HfZrO₄ (HZO) (P2₁), point defect F_O, an ordered alloy, on the 2a site with 2 Zr + 1 Hf + 1 O neighbours at a mean 2.21 Å by HSE06 → minimum F–Zr interatomic distance in charge state +1 2.16 Å, Δr(F) from the lattice site, q = +1 0.05 Å, minimum F–Zr interatomic distance in charge state 0 2.21 Å, Δr(F) from the lattice site, q = 0 0.02 Å, minimum F–Zr interatomic distance in charge state -1 2.15 Å, Δr(F) from the lattice site, q = -1 0.57 Å